## MoSi2 [I4/mmm], isolated 0.23 nm thick (110) slab, 1-atomic-layer slab, [1-10] transport direction, 300 K
PBEsol on rescaled r²SCAN geometries results
remark: not checked against measurements
ballistic Landauer conductance per width: 5.29 G₀/nm
specific ballistic conductance G_b/A: 1.82 ×10¹⁵ S/m²
ballistic conductance per area normalized to the bulk value: 14.9
conductivity relative to bulk at the same constant relaxation time: 21.8
percentage of ballistic conductance carried by majority-spin electrons: 43 %

## RuAl [Pm-3m], free-standing 1.05 nm thick (110) film, 5 atomic layers, with 7.9 N atoms/nm² adsorbed in an ordered layer on the top face, 300 K, current along [1-10]
PBEsol on rescaled r²SCAN geometries results
remark: not checked against measurements; functionals differ widely on its moments
ballistic conductance per width G/W at -0.2 eV relative to the Fermi level: 9.33 G₀/nm
ballistic conductance per width G/W at -0.1 eV relative to the Fermi level: 8.24 G₀/nm
ballistic conductance per width G/W at +0.1 eV relative to the Fermi level: 6.15 G₀/nm
ballistic conductance per width G/W at +0.2 eV relative to the Fermi level: 4.91 G₀/nm

## Cu [Fm-3m], isolated 1.24 nm thick (111) slab, at 300 K, for charge transport in the [10-1] direction in a slab of 6 atomic planes
r2SCAN results
remark: not checked against measurements
ballistic conductance per width G/W at -0.2 eV relative to the Fermi level: 18.7 G₀/nm
ballistic conductance per width G/W at -0.1 eV relative to the Fermi level: 19.0 G₀/nm
ballistic conductance per width G/W at +0.1 eV relative to the Fermi level: 19.6 G₀/nm
ballistic conductance per width G/W at +0.2 eV relative to the Fermi level: 20.0 G₀/nm

## W [Im-3m], isolated 3.02 nm thick (111) slab, at 300 K, for charge transport in the [1-21] direction in a slab of 33 atomic planes
PBEsol + non-self-consistent spin-orbit coupling on rescaled r²SCAN geometries results
remark: not checked against measurements
ballistic Landauer conductance per width: 14.5 G₀/nm
specific ballistic conductance G_b/A: 0.373 ×10¹⁵ S/m²
ballistic conductance per area normalized to the bulk value: 0.435
conductivity relative to bulk at the same constant relaxation time: 0.210